DFT results

We ran HISS on the Rb<sub>2</sub>ReBr<sub>6</sub> (111) surface in Fm-3m (12.1-Å-thick slab) (remark: not the ground state) and found that its ionization energy is 7.2 eV. We ran HISS+SOC on the K<sub>6</sub>O<sub>2</sub>Se (11-20) surface in P-31m (6.9-Å-thick slab) and found that its ionization energy is 3.0 eV. We ran HLE17 on the fergusonite lanthanum niobate (110) surface (4.9-Å-thick slab) and found that its ionization energy is 8.5 eV. When the Rb<sub>2</sub>PtAs<sub>2</sub> (100) surface in Cmcm (13.2-Å-thick slab) is calculated with HISS, the ionization energy is 2.9 eV.